| Crystal | Symmetry | Functional | Calculated energy band gap [eV] |
|---|---|---|---|
| PbGe3Si8 | P3m1 | HSE06 | 0.0 |